a-HfO2 with an OH site density of 6.7 sites/nm², reaction OH* + OctSH → C8H17S* + H2O (OctSH = 1-octanethiol), 2.39 nm² periodic slab model by ωB97M-V//r2SCAN+rVV10 (remark: not checked against measurements; one patch of a glass that a learned potential made) → reaction energy with the products still adsorbed, referenced to the separated reactants -1.29 eV, E(separated products) − E(separated reactants) -0.36 eV, E(separated products) − E(separated reactants), with the surface annealed -0.57 eV, product desorption energy 0.93 eV